Calculated properties

compound & system & functional & remark & bond length Si-C [Å] & bond length Si-Cl [Å] & bond length Si-O (to the surface) [Å] & height above the adsorbate-free surface's top heavy atom [Å] \\
\hline
a-HfO$_2$ (6.7 OH/nm²) & Si atom (in C2H6ClSi; bonded to 2 C and Cl, and to O of the surface) of reacted SiMe2Cl2 (split into C2H6ClSi (on O) and Cl (on Hf)), adsorbed at an areal density of 0.84/nm² & r2SCAN+rVV10 & one small patch, and a learned potential made the glass; other products may be lower & 1.85 & 2.12 & 1.63 & 1.6 \\